According to DFT-r2SCAN, CoIr2MnSi2 (P21/m, No. 11) has a bulk modulus of 161 GPa.

According to DFT-PBE, GaNb4Ti5 (P4/mmm, No. 123) has a bulk modulus of 131 GPa.

According to DFT-r2SCAN, BRuW2 (Cmcm, No. 63) has a bulk modulus of 334 GPa.

At the DFT-r2SCAN level, Zr3Ru4SnTe2 (P3m1) shows a bulk modulus of 164 GPa.

According to DFT-PBE, PbPt8Re (P4/m, No. 83) has a bulk modulus of 215 GPa.

According to r²SCAN+rVV10, AuNa2RbSi4 (Pmmn, No. 59) has a bulk modulus of 31 GPa.

According to r²SCAN+U, Mn2(SO4)3 (P1) has a bulk modulus of 52 GPa.

At the DFT-r2SCAN level, MoN3Sc (Pnma, No. 62) shows a bulk modulus of 253 GPa.

At the DFT-r2SCAN level, Ba2N2Zn (I4/mmm, No. 139) shows a bulk modulus of 58 GPa.

According to DFT-PBE, Be3B2O3N2 (Cmc21) has a bulk modulus of 265 GPa.

According to DFT-r2SCAN, Au5Y (F-43m, No. 216) has a bulk modulus of 134 GPa.

At the r²SCAN+rVV10 level, Al3AsO6 (R-3) shows a bulk modulus of 79 GPa.

According to r²SCAN+rVV10, PbTiO3 (R-3) has a bulk modulus of 47 GPa. Experimentally, PbTiO3 (tetragonal perovskite, P4mm) has a bulk modulus of 82.4 GPa (powder, 298 K, Birch-Murnaghan fit, K0' fixed at 4, diamond-anvil X-ray diffraction).

At the DFT-r2SCAN level, Eu6N3I2Cl (P-3m1) shows a bulk modulus of 54 GPa.

According to DFT-PBE, rutile O2Re has a bulk modulus of 298 GPa.

According to r²SCAN+rVV10, ClSi (P-3m1, No. 164) has a bulk modulus of 26 GPa.

At the DFT-r2SCAN level, CoCrPSi (P21, No. 4) (ISPIN = 1) shows a bulk modulus of 192 GPa.

At the DFT-r2SCAN level, Nd2S2Te (P-3m1, No. 164) shows a bulk modulus of 61 GPa.

According to DFT-PBE, Mn3Si (P63/mmc, No. 194) has a bulk modulus of 192 GPa.

At the DFT-r2SCAN level, NiPbY (Pnma, No. 62) shows a bulk modulus of 91 GPa.

According to DFT-r2SCAN, hexagonal Laves phase Be2Re has a bulk modulus of 255 GPa.

According to DFT-r2SCAN, GaIr4NiW2 (P4/mmm, No. 123) has a bulk modulus of 297 GPa.

At the DFT-r2SCAN level, LaMnOSb (P4/nmm, No. 129) shows a bulk modulus of 65 GPa.

According to r²SCAN+rVV10, Ir2PbSe4 (C2/m, No. 12) has a bulk modulus of 72 GPa.

At the DFT-r2SCAN level, CaGe3Ni4 (P4/mmm, No. 123) shows a bulk modulus of 120 GPa.

According to r²SCAN+rVV10, Au2HgP2 (Cmcm, No. 63) has a bulk modulus of 87 GPa.

At the r²SCAN+U level, CoHo2O14Pa4 (C2, No. 5) shows a bulk modulus of 200 GPa.

At the DFT-r2SCAN level, Ti3Mn2 (I4/mmm) shows a bulk modulus of 114 GPa.

At the DFT-r2SCAN level, BFeW (Pnma, No. 62) shows a bulk modulus of 286 GPa.

According to DFT-r2SCAN, AsOsTe (P21/c, No. 14) has a bulk modulus of 145 GPa.

According to DFT-r2SCAN, BaF4La (P4/mmm, No. 123) has a bulk modulus of 69 GPa.

According to r²SCAN+U, CoMnO3(OH) (P21) has a bulk modulus of 204 GPa.